Calculated properties

- BiSbSeS2, two-dimensional crystal: GGA-PBE alloy formation energy referenced to the corresponding BiSbS3 and BiSbSe3 sheets -1.112 meV atom⁻¹
- Bi3Sb3Se8S, two-dimensional crystal: LAK (remark: doubtful: it includes the strain energy of another functional's geometry) alloy formation energy referenced to the corresponding BiSbS3 and BiSbSe3 sheets -2.353 meV atom⁻¹